Formula; Method; Remark; Result
molecular N2 interstitial defect in amorphous InGaO (In/Ga = 1/5); HISS; "a learned potential made the glass; not checked against measurements; a lower hop is often missed; one hop doesn't show how mobile it is"; std. dev. among sites neighboring voids of the lowest single-hop Ea for N2 migration (charge 0) 0.78 eV
molecular H2 interstitial defect in amorphous InGaO (In/Ga = 1/2); HSE; "a learned potential made the glass; not checked against measurements"; std. dev. among sites neighboring voids of the lowest single-hop Ea for H2 migration (charge 0) 0.48 eV
interstitial H2 molecule in a-InGaZnO of composition In:Ga:Zn = 2:2:1; HSE; "a learned potential made the glass; not checked against measurements"; std. dev. among sites neighboring voids of the lowest single-hop Ea for H2 migration (charge 0) 0.12 eV